DFT results

r2SCAN predicts that Cu6Zn3Ga2 in C2/m has a ρλ product along the least favorable axis of 16.7 ×10⁻¹⁶ Ω m².

r2SCAN predicts that intermetallic SrCu₂Au₄ in I4/mmm has a ρλ product along the least favorable axis of 14.3 ×10⁻¹⁶ Ω m².

r2SCAN gives intermetallic TiNbCr in Imma a ρλ product along the least favorable axis of 27.0 ×10⁻¹⁶ Ω m².

r2SCAN predicts that intermetallic GdPdPtIn in P6₃mc has a ρλ product along the least favorable axis of 17.1 ×10⁻¹⁶ Ω m² and a transport spin polarization of -1 %.

r2SCAN gives Sc3RuRh2Si3 in Amm2 a ρλ product along the least favorable axis of 83.0 ×10⁻¹⁶ Ω m².

r2SCAN predicts that Ba2Sr3Al6 in P-6m2 has a ρλ product along the least favorable axis of 33.7 ×10⁻¹⁶ Ω m² and a transport spin polarization of 4 %.

r2SCAN predicts that intermetallic Ru₂Ir in Cm has a ρλ product along the least favorable axis of 7.05 ×10⁻¹⁶ Ω m².

r2SCAN gives intermetallic La₂Ga₃Al in Fmmm a ρλ product along the least favorable axis of 26.6 ×10⁻¹⁶ Ω m².

r2SCAN predicts that MgZn2-type Os₂Er has a ρλ product along the least favorable axis of 13.5 ×10⁻¹⁶ Ω m².

r2SCAN predicts that YSc2Mg in P4mm has a ρλ product along the least favorable axis of 39.4 ×10⁻¹⁶ Ω m² and a transport spin polarization of 25 %.

r2SCAN gives titanium nickel germanide (TiNi₄Ge) in C2/m a ρλ product along the least favorable axis of 17.0 ×10⁻¹⁶ Ω m².

r2SCAN predicts that calcium rhodium germanide (CaRh₃Ge₆) in Cmcm has a ρλ product along the least favorable axis of 73.5 ×10⁻¹⁶ Ω m².

r2SCAN gives intermetallic Sc₂NbZn in P4/mmm a ρλ product along the least favorable axis of 19.0 ×10⁻¹⁶ Ω m².

r2SCAN predicts that Ni3Zn2Ge in Cmmm has a ρλ product along the least favorable axis of 9.00 ×10⁻¹⁶ Ω m².

r2SCAN gives intermetallic Hf₈Pd₃Cu in P4/mmm a ρλ product along the least favorable axis of 34.1 ×10⁻¹⁶ Ω m².

r2SCAN predicts that intermetallic Pt₅Cu₆ in P1 has a ρλ product along the least favorable axis of 19.2 ×10⁻¹⁶ Ω m².

r2SCAN gives lanthanum cobalt zinc nitride (La₂CoZnN) in P4/mmm a ρλ product along the least favorable axis of 19.6 ×10⁻¹⁶ Ω m² and a transport spin polarization of 15 %.

r2SCAN gives strontium palladium bismuth arsenide (SrPd₄BiAs₂) in P4/mmm a ρλ product along the least favorable axis of 19.6 ×10⁻¹⁶ Ω m².

r2SCAN gives Zr₄GeAs in P4/mcc a ρλ product along the least favorable axis of 61.3 ×10⁻¹⁶ Ω m².

r2SCAN gives intermetallic YZr₂Pb in Cmcm a ρλ product along the least favorable axis of 207 ×10⁻¹⁶ Ω m².

r2SCAN gives zirconium copper germanide (ZrCuGe) in Pnma a ρλ product along the least favorable axis of 25.6 ×10⁻¹⁶ Ω m².

r2SCAN gives Cu2Au4AlSn in R-3m a ρλ product along the least favorable axis of 10.8 ×10⁻¹⁶ Ω m².

r2SCAN gives niobium palladium phosphide (NbPdP₂) in Pnma a ρλ product along the least favorable axis of 38.8 ×10⁻¹⁶ Ω m².

r2SCAN gives intermetallic Pd₅Sn in C2/m a ρλ product along the least favorable axis of 13.6 ×10⁻¹⁶ Ω m².